{"compound": "bare (110) face of tungsten", "system": "reaction [C5H7O2]* + Mo(C6H6)2 → [C5H7O2]Mo(C6H6)* + C6H6 at a full inhibitor layer of acetylacetone (enol) (bound by Hacac → C5H7O2* + ½ H2; 2.7 per nm²), in-plane cell area 1.48 nm², pressure of the gas 10 Pa", "method": "transition-state theory on r2SCAN+rVV10", "remark": "not checked against measurements; a spectator ligand has slipped on or left its metal; a structure isn't fully relaxed; from a constrained structure, not a true saddle; with estimated vibrations", "log10 of the net rate per site in s⁻¹ at 150 °C, ignoring competing reactions": -16.9, "log10 of the net rate per site in s⁻¹ at 250 °C, ignoring competing reactions": -13.8, "log10 of the net rate per site in s⁻¹ at 350 °C, ignoring competing reactions": -11.6}
{"compound": "bare TiN(100)", "system": "MoO2Cl2 adsorbed on a full inhibitor layer of butylsilane (bound by SiH3(nBu) → SiC4H11* + ½ H2; 5.6 per nm²), 1.78 nm² cell", "method": "optB88-vdW//r2SCAN+rVV10", "remark": "not checked against measurements; it binds more strongly between the inhibitors", "molecular ΔE_ads (negative for binding) [eV]": -0.38}
{"compound": "hydroxylated (-111) surface of monoclinic HfO2 with terminal and bridging OH coverages of 2.3 and 2.3 nm⁻², respectively", "system": "RuO4 adsorbed, 1.31 nm² supercell", "method": "transition-state theory on optB88-vdW//r2SCAN+rVV10", "remark": "not checked against measurements", "E_a(molecular desorption, 250 °C) in the Arrhenius rate law [eV]": 1.12, "log10[k_des,mol (s⁻¹)] at 150 °C": 4.4, "log10[k_des,mol (s⁻¹)] at 250 °C": 7.0, "log10[k_des,mol (s⁻¹)] at 350 °C": 8.7, "log10[k_des,mol (s⁻¹)] at 450 °C": 9.9}
{"compound": "hydroxylated wurtzite ZnO(0001), with 5.6 bridging OH per nm²", "system": "reaction O-H* + Ru(EtCp)2 → O-Ru(EtCp)* + EtCpH (Ru(EtCp)2 = bis(ethylcyclopentadienyl)ruthenium) at a full inhibitor layer of aniline (bound by aniline + OH* → C6H6N* + H2O; 4.9 per nm²), less one molecule per cell,, 1.44 nm² cell", "method": "optB88-vdW//r2SCAN+rVV10", "remark": "not checked against measurements; from a constrained structure, not a true saddle; the polar slab has an unscreened field", "transition-state energy relative to the separated reactants [eV]": 4.80, "E_TS − E_IS, with the adsorbed state as initial state (IS) [eV]": 5.69, "ΔE‡ shift of the TS level by the inhibitor (inhibited − uninhibited, best site on each) [eV]": 4.20}